First-principles data

orthorhombic K$_2$AuAgO$_4$ in Amm2, no. 38, neutral V$_\text{Au}$ center, 32-atom supercell; PBEsol; net spin moment of the cell: 2.988 μB; largest spin moment on one atom: 0.374 μB